DFT results

| compound | symmetry | case | functional | remark | result |
|---|---|---|---|---|---|
| silver(I) orthoborate | R32 | structure optimized with r2SCAN | r2SCAN meta-GGA | the lattice has imaginary phonons at 295 K in one or more functionals | ρλ along the a axis at constant λ 129 ×10⁻¹⁶ Ω m²; ρ₀λ product along c (constant mean free path approximation) 115 ×10⁻¹⁶ Ω m²; ρ0λ from the directionally averaged conductivity in the constant-mean-free-path approximation 124 ×10⁻¹⁶ Ω m² |
| Ta4AlC3 | P63/mmc | r2SCAN structure | LAK | - | ρλ along the a axis at constant λ 14.9 ×10⁻¹⁶ Ω m²; ρ₀λ product along c (constant mean free path approximation) 19.9 ×10⁻¹⁶ Ω m²; ρ0λ from the directionally averaged conductivity in the constant-mean-free-path approximation 16.2 ×10⁻¹⁶ Ω m² |
| BaGaGe | P63/mmc | r2SCAN structure | DFT (PBEsol) | - | ρλ along the a axis at constant λ 20.4 ×10⁻¹⁶ Ω m²; ρ₀λ product along c (constant mean free path approximation) 27.9 ×10⁻¹⁶ Ω m²; ρ0λ from the directionally averaged conductivity in the constant-mean-free-path approximation 22.4 ×10⁻¹⁶ Ω m² |
| Pd5ZnP | P4/mmm | - | HSE06 hybrid DFT | not checked against measurements | ρλ along the a axis at constant λ 17.9 ×10⁻¹⁶ Ω m²; ρ₀λ product along c (constant mean free path approximation) 13.0 ×10⁻¹⁶ Ω m²; ρλ averaged over directions at constant λ 15.9 ×10⁻¹⁶ Ω m² |
| FeB-type YNi | Pnma | r2SCAN-relaxed structure, b < c < a | r2SCAN + spin-orbit coupling | - | ρλ along the a axis at constant λ 14.0 ×10⁻¹⁶ Ω m²; ρ₀λ product along b (constant mean free path approximation) 11.9 ×10⁻¹⁶ Ω m²; ρ₀λ product along c (constant mean free path approximation) 26.0 ×10⁻¹⁶ Ω m²; ρ0λ from the directionally averaged conductivity in the constant-mean-free-path approximation 15.5 ×10⁻¹⁶ Ω m² |
| Bi9I2 (bismuth iodide) | P21/m | r2SCAN cell and atomic positions, with c > a > b | r2SCAN meta-GGA | without dispersion, so weakly bound layers or chains may lie too far apart | ρ0λ from the directionally averaged conductivity in the constant-mean-free-path approximation 61.9 ×10⁻¹⁶ Ω m² |
| orthorhombic cupric telluride | - | r2SCAN-relaxed structure, a < b < c | LAK | without dispersion, so weakly bound layers or chains may lie too far apart; the lattice has imaginary phonons at 295 K in one or more functionals | ρλ along the a axis at constant λ 9.29 ×10⁻¹⁶ Ω m²; ρ₀λ product along b (constant mean free path approximation) 13.5 ×10⁻¹⁶ Ω m²; ρ₀λ product along c (constant mean free path approximation) 727 ×10⁻¹⁶ Ω m²; ρ0λ from the directionally averaged conductivity in the constant-mean-free-path approximation 16.4 ×10⁻¹⁶ Ω m² |
| Ni3Sn-type La3Al | - | structure optimized with r2SCAN | r2SCAN + spin-orbit coupling | - | ρλ along the a axis at constant λ 13.3 ×10⁻¹⁶ Ω m²; ρ₀λ product along c (constant mean free path approximation) 21.5 ×10⁻¹⁶ Ω m²; ρ0λ from the directionally averaged conductivity in the constant-mean-free-path approximation 15.3 ×10⁻¹⁶ Ω m² |
| L1₂-ordered Pt3Ag | - | structure optimized with r2SCAN | r2SCAN meta-GGA | - | ρ₀λ figure of merit in the constant-mean-free-path approximation 6.98 ×10⁻¹⁶ Ω m² |
| Lu3Ir intermetallic | Pnma | r2SCAN cell and atomic positions, with b > a > c | r2SCAN meta-GGA | - | ρλ along the a axis at constant λ 30.2 ×10⁻¹⁶ Ω m²; ρ₀λ product along b (constant mean free path approximation) 26.0 ×10⁻¹⁶ Ω m²; ρ₀λ product along c (constant mean free path approximation) 26.3 ×10⁻¹⁶ Ω m²; ρ0λ from the directionally averaged conductivity in the constant-mean-free-path approximation 27.4 ×10⁻¹⁶ Ω m² |
| Y3ReB7 (yttrium rhenium boride) | Cmcm | at the r2SCAN equilibrium geometry, lattice constants ordered a < c < b | LAK | - | ρλ along the a axis at constant λ 24.9 ×10⁻¹⁶ Ω m²; ρ₀λ product along b (constant mean free path approximation) 47.0 ×10⁻¹⁶ Ω m²; ρ₀λ product along c (constant mean free path approximation) 50.2 ×10⁻¹⁶ Ω m²; ρ0λ from the directionally averaged conductivity in the constant-mean-free-path approximation 36.8 ×10⁻¹⁶ Ω m² |
| NiGa5 | I4/mcm | r2SCAN structure | r2SCAN + spin-orbit coupling | - | ρλ along the a axis at constant λ 28.3 ×10⁻¹⁶ Ω m²; ρ₀λ product along c (constant mean free path approximation) 10.9 ×10⁻¹⁶ Ω m²; ρ0λ from the directionally averaged conductivity in the constant-mean-free-path approximation 18.4 ×10⁻¹⁶ Ω m² |